PBEsol predicts that magnesium ruthenium oxide (MgRuO3) in C2/c (remark: doubtful: it includes the strain energy of another functional's geometry) has an energy difference ΔE with respect to the R-3 phase of 54.49 meV atom⁻¹. rev-vdW-DF2 predicts that ordered AgSn0.5Si0.5 in Pmn21 has a V/N of 21 A^3/atom.